Computed values

Q: What does DFT (LDA) give for magnesium tetraboride (MgB₄) (Pnma)?
A: The computed widest gap near the Fermi level is 0.376 eV and the computed gap between filled and empty levels is 0.376 eV.

Task: estimate the r²SCAN+rVV10 result for the (010) surface of Ca3Zn (Pnma) (9.9 Å film).
Answer: density of states within about 0.2 eV of the Fermi level 1.024 states/eV per atom

Q: What does DFT-HSE06 give for a neutral vacancy on the Se sublattice (site 3 of 5) in a sheet of ordered Hf₀.₆Zr₀.₄Se₂ (supercell size: 30 atoms)?
A: The computed gap between filled and empty levels is 0.000 eV.

Task: estimate the PET-MAD-S 1.6 (machine-learned potential) result for B₁₂C₂LiNa (Pm).
Answer: formation energy -0.22 eV/atom

Q: What does vdW-DF2 give for TiVCrMn intermetallic (P4mm)?
A: The mean Fermi velocity is 4.031 10⁵ m/s.

Task: estimate the MACE-MPA-0 (machine-learned potential) result for SrEuAu2Zn4Ge2 (Amm2).
Answer: volume 20.9 Å³/atom

Q: What does rSCAN give for tantalum titanium chromium phosphide (Ta₂TiCr₃P₃) (Amm2)?
A: The density of states within about 0.4 eV of the Fermi level is 0.444 states/eV per atom.

Task: estimate the PET-OMAD-S (machine-learned potential) result for AsSc₄Se₃Te (Cm).
Answer: formation energy -1.50 eV/atom